Computed values

- lanthanum yttrium chromium oxide (LaYCr$_2$O$_8$) (I$\bar{4}$m2): r2SCAN+U mean net atomic charge of La from Bader analysis 2.24 e, mean net atomic charge of Y from Bader analysis 2.32 e, mean net atomic charge of Cr from Bader analysis 2.11 e, mean net atomic charge of O from Bader analysis -1.10 e
- BiXeF$_7$ (P2$_1$/c): r2SCAN+rVV10 mean net atomic charge of Bi from Bader analysis 3.00 e, mean net atomic charge of Xe from Bader analysis 1.32 e, mean net atomic charge of F from Bader analysis -0.62 e
- intermetallic Y$_2$AgGa (Amm2): DFT (r2SCAN) mean net atomic charge of Y from Bader analysis 1.58 e, mean net atomic charge of Ag from Bader analysis -1.59 e, mean net atomic charge of Ga from Bader analysis -1.56 e
- intermetallic VAgAl (P4/nmm): DFT (r2SCAN) mean net atomic charge of V from Bader analysis 0.09 e, mean net atomic charge of Ag from Bader analysis -0.74 e, mean net atomic charge of Al from Bader analysis 0.65 e
- intermetallic Sr$_2$HfPt$_4$Ga$_3$ (P$\bar{4}$m2): DFT (r2SCAN) mean net atomic charge of Sr from Bader analysis 1.41 e, mean net atomic charge of Hf from Bader analysis 1.64 e, mean net atomic charge of Pt from Bader analysis -1.37 e, mean net atomic charge of Ga from Bader analysis 0.34 e
- intermetallic Ba$_2$Au$_3$Al (Pmm2): DFT (r2SCAN) mean net atomic charge of Ba from Bader analysis 1.31 e, mean net atomic charge of Au from Bader analysis -1.21 e, mean net atomic charge of Al from Bader analysis 1.02 e
- calcium manganese oxide (Ca$_3$Mn$_2$O$_7$) (Cmcm): r2SCAN+U mean net atomic charge of Ca from Bader analysis 1.59 e, mean net atomic charge of Mn from Bader analysis 2.02 e, mean net atomic charge of O from Bader analysis -1.26 e
- Pt9CuSn2 (P4/mmm): DFT (r2SCAN) mean net atomic charge of Pt from Bader analysis -0.33 e, mean net atomic charge of Cu from Bader analysis 0.48 e, mean net atomic charge of Sn from Bader analysis 1.25 e
- intermetallic NbNi$_2$Zn (P4/mmm): DFT (r2SCAN) mean net atomic charge of Nb from Bader analysis 0.85 e, mean net atomic charge of Ni from Bader analysis -0.52 e, mean net atomic charge of Zn from Bader analysis 0.19 e
- SrFe3(PO4)3 (Imma): r2SCAN+U mean net atomic charge of Sr from Bader analysis 1.72 e, mean net atomic charge of Fe from Bader analysis 1.71 e, mean net atomic charge of P from Bader analysis 3.87 e, mean net atomic charge of O from Bader analysis -1.54 e
- strontium nickel gold arsenide (Sr$_2$NiAuAs$_2$) (P$\bar{6}$m2): DFT (r2SCAN) mean net atomic charge of Sr from Bader analysis 1.44 e, mean net atomic charge of Ni from Bader analysis -0.31 e, mean net atomic charge of Au from Bader analysis -0.71 e, mean net atomic charge of As from Bader analysis -0.92 e
- intermetallic SrMg$_2$ZnSn (I4mm): DFT (r2SCAN) mean net atomic charge of Sr from Bader analysis 1.37 e, mean net atomic charge of Mg from Bader analysis 1.34 e, mean net atomic charge of Zn from Bader analysis -1.79 e, mean net atomic charge of Sn from Bader analysis -2.25 e
- yttrium gallium sulfide (Y$_3$GaS$_2$) (Immm): DFT (r2SCAN) mean net atomic charge of Y from Bader analysis 1.72 e, mean net atomic charge of Ga from Bader analysis -1.95 e, mean net atomic charge of S from Bader analysis -1.61 e
- HfTi$_2$Ni$_3$PdAs$_4$ (Pm): DFT (r2SCAN) mean net atomic charge of Hf from Bader analysis 1.72 e, mean net atomic charge of Ti from Bader analysis 1.44 e, mean net atomic charge of Ni from Bader analysis -0.18 e, mean net atomic charge of Pd from Bader analysis -0.58 e, mean net atomic charge of As from Bader analysis -0.87 e
- RbVF3 (Pm-3m): r2SCAN+U mean net atomic charge of Rb from Bader analysis 0.90 e, mean net atomic charge of V from Bader analysis 1.62 e, mean net atomic charge of F from Bader analysis -0.84 e
- C4H6CuO5 (Pmn21): r2SCAN+rVV10 mean net atomic charge of Cu from Bader analysis 1.26 e, mean net atomic charge of H from Bader analysis 0.25 e, mean net atomic charge of C from Bader analysis 0.84 e, mean net atomic charge of O from Bader analysis -1.22 e